Computed values

DFT-LDA run on PdSe2 (Pbca), Ru substituting for Pd, 1 in 8 (remark: doubtful: it includes the strain energy of another functional's geometry) finished: substitution energy E_sub = -0.2 eV
r2SCAN-L run on GaH2K (Cmcm), (001) surface plane, 18.0-Å-thick slab finished: valence band maximum below the vacuum level = 2.7 eV
DFT (PBEsol) run on GeTi, (001)-oriented film, thickness ≈ 9 Å, Zr substituted for the outermost Ti finished: mean NN distance = 2.579 Å, height difference Δz between the highest and lowest atoms = 7.776 Å, shortest interatomic distance between a substituted site and the remainder of the film = 2.633 Å
r2SCAN+rVV10 run on BCCo4 (Fdd2) (remark: doubtful: the cell and its end members may not have kept one structure) finished: alloy formation enthalpy from the Pnnm parent compounds Co2C and Co2B = 54.00 meV/atom
r2SCAN meta-GGA run on O2Sc5 (P-1) finished: DOS within ~0.4 eV of EF = 0.990 states/eV per atom
DFT (PBEsol) run on PdCu2Se4 (Imma) finished: DOS within ~0.4 eV of EF = 0.626 states/eV per atom
SG4 run on MoN3NbZr (P-3m1), neutral antisite molybdenum on the niobium sublattice, vs. pure elements, 48 atoms/cell (remark: doubtful: it includes the strain energy of another functional's geometry) finished: defect formation energy = 1.9 eV
DFT (PBEsol) run on GaMn2Ta (P4/mmm), substitutional lithium impurity at the gallium site, substituted fraction x = 1/8 finished: substitution energy E_sub = 1.7 eV
HSE06 hybrid DFT run on CdInSbSe, (11-20)-oriented film, thickness: approx. 9 Å, indexing: ordered cell finished: calculated minimum direct energy gap = 1.794 eV
HSE06 hybrid DFT run on ordered LaIn0.5Ga0.5O3 (P21/c) finished: calculated E_gap = 4.9 eV
r2SCAN meta-GGA run on LaSnSe (I4/mmm), (100) surface, 4.2 Å film finished: WF = 4.6 eV
HLE16 run on ordered Cd0.5Zn0.5SiAs2 (I-4) finished: calculated E_gap = 1.1 eV
HSE06 hybrid DFT run on P2Pt5 (C2/c), (001) surface plane, 7.3-Å-thick slab finished: DOS within ~0.2 eV of EF = 0.406 states/eV per atom
DFT (PBEsol) run on O2SnV (R-3m), substitutional indium impurity at the tin site, substituted fraction x = 1/7 (remark: doubtful) finished: net spin magnetisation per cell = 12.76 μ_B
r2SCAN meta-GGA run on ordered TiMnRhGa0.5Al0.5 (P-4m2), neutral titanium vacancy (site 1 of 2), 32-atom simulation cell (remark: doubtful: the cells may be in different spin or electronic states, so their differences needn't come from the stated change) finished: DOS within ~0.4 eV of EF = 0.389 states/eV per atom, degree of spin polarisation around EF = 63.11 %, net spin magnetisation per cell = 12 μ_B, highest spin magnetic moment among all atomic sites = 3.833 μ_B
r2SCAN+D3(BJ) run on LiCN4H2O (P-1), nanosheet, 2-layer-thick film finished: calculated minimum direct energy gap = 4.724 eV
DFT (PBEsol) run on NbNi4P2 (P42/mnm), (001) surface, 3.5 Å film finished: specific surface energy = 2.3 J/m²
DFT-LDA run on NiPSc (Pnma), (100) surface plane, 12.5-Å-thick slab (remark: doubtful: it includes the strain energy of another functional's geometry) finished: specific surface energy = 2.4 J/m²
PET-MAD-S 1.6 (machine-learned potential) run on Al2CuMnPt2Ti2 (P-4m2), neutral platinum vacancy (site 2 of 2), vs. pure elements, 32 atoms/cell finished: defect formation energy = 2.8 eV
r2SCAN+D4 run on Cd7Se3Te4 (R3m), substitutional sulfur impurity at the tellurium site (site 1 of 4), substituted fraction x = 1/12 finished: substitution energy E_sub = -0.6 eV
r2SCAN meta-GGA run on BN2Sc (C2/m), (001) surface plane, 9.8-Å-thick slab finished: electron affinity = 4.6 eV
HSE03 run on ZnSe (Pmmn) finished: calculated minimum direct energy gap = 2.123 eV; vs experiment: ZnSe (F-43m): band gap 2.67 eV (300 K, direct)
DFT (PBEsol) run on Al10MgO16 (R3m) finished: calculated maximum bandgap in the neighbourhood of the Fermi energy = 4.501 eV, calculated ε(lowest unoccupied) − ε(highest occupied) = 4.501 eV
HSE06 hybrid DFT run on Co2Ga5La (Immm), (010) surface plane, 6.8-Å-thick slab finished: WF = 4.0 eV
DFT-LDA run on ordered MoS0.5Te1.5 (P3m1), neutral tellurium vacancy (site 4 of 6), vs. pure elements, 36 atoms/cell (remark: doubtful: it includes the strain energy of another functional's geometry) finished: defect formation energy = 2.7 eV
PET-OMAD-S+D3(BJ) (machine-learned potential) run on ordered Cd0.75Hg0.25Te (P3m1), (11-20) surface plane, 9.2-Å-thick slab finished: specific surface energy = 0.4 J/m²
MS-PBEl run on B4LaLuRh5 (Fmm2) finished: calculated E_gap = 0.0 eV
DFT-LDA run on MgSn2 (C2/m), (110) surface plane, 9.2-Å-thick slab finished: DOS within ~0.2 eV of EF = 0.503 states/eV per atom
r2SCAN meta-GGA run on SeSiY2 (R-3m), (10-10) surface plane, 4.7-Å-thick slab finished: specific surface energy = 1.2 J/m²
r2SCAN meta-GGA run on BeMg2SSeTe (Cm) finished: CBM effective mass = 0.43 mₑ
r2SCAN meta-GGA run on AuPt6Sn (P4/mmm) finished: a-axis lattice constant = 3.998 Å, lattice parameter c = 8.025 Å
DFT (PBEsol) run on GeNiTa (Pnma), (100) surface plane, 6.2-Å-thick slab finished: calculated E_gap = 0.0 eV